Calculated properties

[DFT-LDA] t-phase (P42/nmc) ZrO2 with La and Ga dopants on 6.25% and 6.25% of the cation sites and compensating vacancies on 3.12% of the O sublattice, no applied stress, one SQS realization with cell contents Zr28La2Ga2O62 (remark: not checked against measurements): pseudocubic lattice parameter, shortest axis = 5.065 Å, intermediate axis length of the pseudocubic unit cell = 5.107 Å, pseudocubic long-axis length = 5.108 Å
[r2SCAN meta-GGA] non-polar orthorhombic (Pbcn) Hf0.5Zr0.5O2 with Te on 12.5% of the cation sites, stress-free, one quasi-random Hf14Zr14Te4O64 cell (remark: not checked against measurements): pseudocubic lattice parameter, shortest axis = 5.022 Å, intermediate axis length of the pseudocubic unit cell = 5.236 Å, pseudocubic long-axis length = 5.668 Å
[r²SCAN+rVV10] antipolar orthorhombic Pbca ZrO2 with a barium cation fraction of 3.12% and a compensating oxygen-vacancy concentration of 1.56% of O sites, lattice-matched to the polar phase's (111) plane under 0% biaxial strain, own minimum-energy orientation, cation disorder from a single Zr31BaO63 SQS (remark: not checked against measurements): pseudocubic lattice parameter, shortest axis = 5.050 Å, intermediate axis length of the pseudocubic unit cell = 5.119 Å, pseudocubic long-axis length = 5.287 Å
[r²SCAN+rVV10] vacancy-compensated Y-doped ZrO2 (monoclinic, P21/c) with 12.5% Y on cation sites and 3.12% vacancies on O sites, lattice-matched to the polar phase's (111) plane under +2% biaxial strain, own minimum-energy orientation, cation disorder from a single Zr28Y4O62 SQS (remark: not checked against measurements): pseudocubic lattice parameter, shortest axis = 5.042 Å, intermediate axis length of the pseudocubic unit cell = 5.170 Å, pseudocubic long-axis length = 5.357 Å
[r2SCAN meta-GGA] antipolar Pbca phase of Hf0.5Zr0.5O2 with 6.25% of the cations replaced by La, another 6.25% by Ga and 3.12% of the O atoms removed for charge compensation, no applied stress, one SQS realization with cell contents Hf14Zr14La2Ga2O62 (remark: not checked against measurements): pseudocubic lattice parameter, shortest axis = 5.065 Å, intermediate axis length of the pseudocubic unit cell = 5.136 Å, pseudocubic long-axis length = 5.229 Å
[r²SCAN+rVV10] Tm-doped, O-deficient tetragonal ZrO2 (P42/nmc) with Tm on 12.5% of cation sites and compensating vacancies on 3.12% of O sites, no applied stress, one SQS realization with cell contents Zr28Tm4O62 (remark: not checked against measurements): pseudocubic lattice parameter, shortest axis = 5.113 Å, intermediate axis length of the pseudocubic unit cell = 5.119 Å, pseudocubic long-axis length = 5.155 Å
[r2SCAN meta-GGA] tetragonal (P42/nmc) HfO2 with Mg on 3.12% of the cation sites and compensating vacancies on 1.56% of the O sites, clamped to the polar phase's (001) plane at -1% biaxial strain, in its own lowest orientation, one quasi-random Hf31MgO63 cell (remark: not checked against measurements; the tetragonal cell is distorted, and is tetragonal only on average): pseudocubic lattice parameter, shortest axis = 4.977 Å, intermediate axis length of the pseudocubic unit cell = 5.125 Å, pseudocubic long-axis length = 5.187 Å
[r²SCAN+rVV10] ZrO2 in the tetragonal P42/nmc structure with Gd replacing 6.25% of the cations and F replacing 3.12% of the anions, no applied stress, one SQS realization with cell contents Zr30Gd2O62F2 (remark: not checked against measurements): pseudocubic lattice parameter, shortest axis = 5.107 Å, intermediate axis length of the pseudocubic unit cell = 5.116 Å, pseudocubic long-axis length = 5.217 Å
[DFT-LDA] polar orthorhombic (Pca21) HfO2 with Ti on 6.25% of the cation sites, clamped to the polar phase's (111) plane at -3% biaxial strain, in its own lowest orientation, one quasi-random Hf30Ti2O64 cell (remark: not checked against measurements): pseudocubic lattice parameter, shortest axis = 4.913 Å, intermediate axis length of the pseudocubic unit cell = 4.925 Å, pseudocubic long-axis length = 5.103 Å
[DFT (PBEsol)] baddeleyite-type (P21/c) Hf0.5Zr0.5O2 with 1.56% of O sites left empty and no charge compensation of the vacancies, no applied stress, one SQS realization with cell contents Hf16Zr16O63 (remark: not checked against measurements): pseudocubic lattice parameter, shortest axis = 5.110 Å, intermediate axis length of the pseudocubic unit cell = 5.197 Å, pseudocubic long-axis length = 5.272 Å
[DFT (PBEsol)] Y-doped polar orthorhombic ZrO2 (Pca2₁) with Y on 6.25% of cation sites and charge-compensating vacancies on 1.56% of O sites, lattice-matched to the polar phase's (001) plane under +1% biaxial strain, own minimum-energy orientation, cation disorder from a single Zr30Y2O63 SQS (remark: not checked against measurements): pseudocubic lattice parameter, shortest axis = 5.040 Å, intermediate axis length of the pseudocubic unit cell = 5.116 Å, pseudocubic long-axis length = 5.318 Å
[DFT (PBEsol)] monoclinic (P21/c) Hf0.25Zr0.75O2 with Y on 12.5% of the cation sites and compensating vacancies on 3.12% of the O sites, stress-free, one quasi-random Zr21Hf7Y4O62 cell (remark: not checked against measurements): pseudocubic lattice parameter, shortest axis = 5.167 Å, intermediate axis length of the pseudocubic unit cell = 5.215 Å, pseudocubic long-axis length = 5.317 Å
[DFT-LDA] t-phase (P42/nmc) HfO2 with Al and Ce dopants on 6.25% and 3.12% of the cation sites and compensating vacancies on 1.56% of the O sublattice, no applied stress, one SQS realization with cell contents Hf29Al2CeO63 (remark: not checked against measurements; the tetragonal cell is distorted, and is tetragonal only on average): pseudocubic lattice parameter, shortest axis = 5.009 Å, intermediate axis length of the pseudocubic unit cell = 5.028 Å, pseudocubic long-axis length = 5.117 Å
[DFT-LDA] Hf0.5Zr0.5O2:Ge (Pca2₁, Ge on 6.25% of cation sites), lattice-matched to the polar phase's (111) plane under 0% biaxial strain, own minimum-energy orientation, cation disorder from a single Hf15Zr15Ge2O64 SQS (remark: not checked against measurements): pseudocubic lattice parameter, shortest axis = 4.968 Å, intermediate axis length of the pseudocubic unit cell = 4.996 Å, pseudocubic long-axis length = 5.221 Å
[HSE06 hybrid DFT] vacancy-compensated Cd-doped HfO2 (monoclinic, P21/c) with 6.25% Cd on cation sites and 3.12% vacancies on O sites, no applied stress, one SQS realization with cell contents Hf30Cd2O62 (remark: not checked against measurements): pseudocubic lattice parameter, shortest axis = 5.146 Å, intermediate axis length of the pseudocubic unit cell = 5.164 Å, pseudocubic long-axis length = 5.319 Å
[DFT-LDA] Si-doped m-Hf0.5Zr0.5O2 (space group P21/c), 3.12 cat.% Si, with uncompensated O vacancies at 3.12% of O sites, no applied stress, one SQS realization with cell contents Zr16Hf15SiO62 (remark: not checked against measurements): pseudocubic lattice parameter, shortest axis = 5.068 Å, intermediate axis length of the pseudocubic unit cell = 5.160 Å, pseudocubic long-axis length = 5.213 Å